Simulation summary

With r²SCAN, we obtain for La3Cu3Ag (C2/m, No. 12) a cell volume per atom of 23.9 A^3/atom.